DFT results

Calculations on C$_4$H$_8$F$_2$O$_6$Pb$_2$S$_2$ [C2/c] with r²SCAN+rVV10 yield an electrons per atom (filled shells, Pb 6s) of 1.9, a band centre from the valence band top (filled shells, Pb 6s) of -4.59 eV, an electrons per atom (filled shells, Pb 6p) of 0.8, a band centre from the valence band top (filled shells, Pb 6p) of -3.91 eV, an electrons per atom (filled shells, H 1s) of 0.7 and a band centre from the valence band top (filled shells, H 1s) of -4.83 eV.

With r²SCAN, we obtain for the Y-Zr-Zn compound Y$_5$ZrZn$_6$ [Cmmm] an electrons per atom (filled shells, Y 4d) of 2.5, a band centre from the Fermi level (filled shells, Y 4d) of -1.75 eV, an electrons per atom (filled shells, Zr 4d) of 3.4, a band centre from the Fermi level (filled shells, Zr 4d) of -1.45 eV, an electrons per atom (filled shells, Zn 3d) of 9.9 and a band centre from the Fermi level (filled shells, Zn 3d) of -7.19 eV.

Calculations on the tungsten molybdenum telluride W$_2$MoTe$_6$ [P3m1] with r²SCAN+rVV10 yield an electrons per atom (filled shells, Te 5p) of 4.1 and a band centre from the valence band top (filled shells, Te 5p) of -3.20 eV.

With r²SCAN, we obtain for CePu$_2$PN$_5$ [I4/mcm] an electrons per atom (filled shells, Ce 5d) of 1.3, a band centre from the Fermi level (filled shells, Ce 5d) of -3.90 eV, an electrons per atom (filled shells, Ce 4f) of 1.2, a band centre from the Fermi level (filled shells, Ce 4f) of -0.52 eV, an electrons per atom (filled shells, Pu 6d) of 1.5 and a band centre from the Fermi level (filled shells, Pu 6d) of -4.24 eV.